Calculated properties

When ScZr2Ga2 in P4/mbm is calculated with DFT-r2SCAN, the unscreened plasma energy of free electrons is 2.59 eV, the lowest plasmon is 15.57 eV, the plasmonic quality −ε1/ε2 at 633 nm is 0.21, the sunlight absorbed by an opaque piece is 46 %, the daylight through a 10 nm film is 37 % and the width of hyperbolic range is 0.00 eV.

We ran DFT-r2SCAN on SrIrGa4 in Cmcm and found that its unscreened plasma energy of free electrons is 4.50 eV, its least unscreened plasma energy over polarisations is 3.67 eV, its lowest plasmon is 13.80 eV, its plasmonic quality −ε1/ε2 at 633 nm is 0.47, its sunlight absorbed by an opaque piece is 33 % and its daylight through a 10 nm film is 24 %.

We ran DFT-r2SCAN on Os2PrB2 in Fddd and found that its unscreened plasma energy of free electrons is 2.87 eV, its least unscreened plasma energy over polarisations is 1.99 eV, its lowest plasmon is 17.38 eV, its sunlight absorbed by an opaque piece is 49 %, its daylight through a 10 nm film is 22 % and its width of hyperbolic range is 0.00 eV.

We ran DFT-r2SCAN on Pt9GaAl2 in P4/mmm and found that its unscreened plasma energy of free electrons is 4.24 eV, its least unscreened plasma energy over polarisations is 3.92 eV, its lowest plasmon is 21.69 eV, its sunlight absorbed by an opaque piece is 41 %, its daylight through a 10 nm film is 10 % and its width of hyperbolic range is 0.00 eV.

When YNiGa2Al2 in Cmcm is calculated with DFT-r2SCAN, the unscreened plasma energy of free electrons is 4.44 eV, the least unscreened plasma energy over polarisations is 3.11 eV, the lowest plasmon is 14.89 eV, the plasmonic quality −ε1/ε2 at 633 nm is 0.06, the sunlight absorbed by an opaque piece is 38 % and the daylight through a 10 nm film is 18 %.

We ran DFT-r2SCAN on Ca2Pd12Si7 in P-3 and found that its unscreened plasma energy of free electrons is 2.82 eV, its least unscreened plasma energy over polarisations is 2.42 eV, its lowest plasmon is 16.93 eV, its plasmonic quality −ε1/ε2 at 633 nm is 0.23, its sunlight absorbed by an opaque piece is 40 % and its daylight through a 10 nm film is 29 %.

We ran DFT-r2SCAN on PdNiSc3 in P21/m and found that its unscreened plasma energy of free electrons is 2.38 eV, its least unscreened plasma energy over polarisations is 1.92 eV, its lowest plasmon is 12.21 eV, its plasmonic quality −ε1/ε2 at 633 nm is 0.12, its sunlight absorbed by an opaque piece is 46 % and its daylight through a 10 nm film is 33 %.

When MnMoVTi in F-43m is calculated with DFT-r2SCAN, the unscreened plasma energy of free electrons is 5.32 eV, the lowest plasmon is 10.25 eV, the sunlight absorbed by an opaque piece is 40 %, the daylight through a 10 nm film is 18 % and the mean interband ε2 from 800 to 2500 nm is 36.

When inverse perovskite InSc3N is calculated with DFT-r2SCAN, the unscreened plasma energy of free electrons is 2.97 eV, the lowest plasmon is 0.66 eV, the interband onset is 1.05 eV, the width of clear window above plasmon is 0.39 eV, the sunlight absorbed by an opaque piece is 53 % and the daylight through a 10 nm film is 26 %.

We ran DFT-r2SCAN on Be5Zr in P6/mmm and found that its unscreened plasma energy of free electrons is 3.59 eV, its least unscreened plasma energy over polarisations is 3.54 eV, its lowest plasmon is 18.24 eV, its sunlight absorbed by an opaque piece is 47 %, its daylight through a 10 nm film is 25 % and its width of hyperbolic range is 0.00 eV.

When Y6GeTe3S2 in C2/m is calculated with r2SCAN+rVV10, the unscreened plasma energy of free electrons is 3.55 eV, the least unscreened plasma energy over polarisations is 2.53 eV, the lowest plasmon is 16.46 eV, the sunlight absorbed by an opaque piece is 57 %, the daylight through a 10 nm film is 50 % and the width of hyperbolic range is 0.58 eV.

We ran DFT-r2SCAN on AlIr5Sc6 in Immm and found that its unscreened plasma energy of free electrons is 1.92 eV, its least unscreened plasma energy over polarisations is 1.33 eV, its lowest plasmon is 13.31 eV, its plasmonic quality −ε1/ε2 at 633 nm is 0.57, its sunlight absorbed by an opaque piece is 39 % and its daylight through a 10 nm film is 41 %.

We ran DFT-r2SCAN on PtCoLa2C in P4/mmm and found that its unscreened plasma energy of free electrons is 3.72 eV, its lowest plasmon is 7.70 eV, its plasmonic quality −ε1/ε2 at 633 nm is 0.04, its sunlight absorbed by an opaque piece is 49 %, its daylight through a 10 nm film is 28 % and its mean interband ε2 from 800 to 2500 nm is 21.

We ran DFT-r2SCAN on SnAlPd4Y2 in P-3m1 and found that its unscreened plasma energy of free electrons is 5.10 eV, its least unscreened plasma energy over polarisations is 3.50 eV, its lowest plasmon is 12.89 eV, its plasmonic quality −ε1/ε2 at 633 nm is 0.98, its sunlight absorbed by an opaque piece is 38 % and its daylight through a 10 nm film is 56 %.

We ran r2SCAN+rVV10 on ordered Zr0.5Ti0.5Te2 in P2/m and found that its unscreened plasma energy of free electrons is 2.28 eV, its least unscreened plasma energy over polarisations is 1.61 eV, its lowest plasmon is 17.46 eV, its sunlight absorbed by an opaque piece is 57 %, its daylight through a 10 nm film is 51 % and its width of hyperbolic range is 0.00 eV.

We ran r2SCAN+rVV10 on Bi6Au2Pt in P-31m and found that its unscreened plasma energy of free electrons is 4.51 eV, its least unscreened plasma energy over polarisations is 4.24 eV, its lowest plasmon is 10.35 eV, its plasmonic quality −ε1/ε2 at 633 nm is 0.69, its sunlight absorbed by an opaque piece is 28 % and its daylight through a 10 nm film is 19 %.

We ran DFT-r2SCAN on CoTaSi in P21/m and found that its unscreened plasma energy of free electrons is 1.64 eV, its least unscreened plasma energy over polarisations is 1.07 eV, its lowest plasmon is 21.90 eV, its sunlight absorbed by an opaque piece is 45 %, its daylight through a 10 nm film is 18 % and its width of hyperbolic range is 0.00 eV.

When Nb2Sc2C3 in C2/m is calculated with DFT-r2SCAN, the unscreened plasma energy of free electrons is 3.44 eV, the least unscreened plasma energy over polarisations is 2.51 eV, the lowest plasmon is 18.28 eV, the sunlight absorbed by an opaque piece is 52 %, the daylight through a 10 nm film is 34 % and the width of hyperbolic range is 0.00 eV.

We ran DFT-r2SCAN on Pd3IrCa2Si4 in P-4m2 and found that its unscreened plasma energy of free electrons is 4.74 eV, its least unscreened plasma energy over polarisations is 3.06 eV, its lowest plasmon is 17.37 eV, its plasmonic quality −ε1/ε2 at 633 nm is 0.55, its sunlight absorbed by an opaque piece is 37 % and its daylight through a 10 nm film is 31 %.

We ran r2SCAN+U on CrMnSr2O6 in P4/mmm and found that its unscreened plasma energy of free electrons is 1.79 eV, its least unscreened plasma energy over polarisations is 1.30 eV, its lowest plasmon is 11.64 eV, its sunlight absorbed by an opaque piece is 77 %, its daylight through a 10 nm film is 65 % and its width of hyperbolic range is 0.13 eV.

We ran DFT-r2SCAN on Al2Au2Th in P4/nmm and found that its unscreened plasma energy of free electrons is 4.58 eV, its least unscreened plasma energy over polarisations is 3.42 eV, its lowest plasmon is 13.41 eV, its sunlight absorbed by an opaque piece is 43 %, its daylight through a 10 nm film is 22 % and its width of hyperbolic range is 0.00 eV.

When Y3Sc in Pmm2 is calculated with DFT-r2SCAN, the unscreened plasma energy of free electrons is 2.71 eV, the least unscreened plasma energy over polarisations is 2.20 eV, the lowest plasmon is 11.92 eV, the plasmonic quality −ε1/ε2 at 633 nm is 0.01, the sunlight absorbed by an opaque piece is 45 % and the daylight through a 10 nm film is 26 %.

When InCa3O in Pm-3m is calculated with DFT-r2SCAN, the unscreened plasma energy of free electrons is 3.78 eV, the lowest plasmon is 1.30 eV, the width of clear window above plasmon is 0.00 eV, the sunlight absorbed by an opaque piece is 61 %, the daylight through a 10 nm film is 56 % and the mean interband ε2 from 800 to 2500 nm is 1.4.

We ran DFT-r2SCAN on Al8Mn4Hf in I4/mmm and found that its unscreened plasma energy of free electrons is 3.48 eV, its least unscreened plasma energy over polarisations is 3.08 eV, its lowest plasmon is 18.03 eV, its plasmonic quality −ε1/ε2 at 633 nm is 0.07, its sunlight absorbed by an opaque piece is 43 % and its daylight through a 10 nm film is 29 %.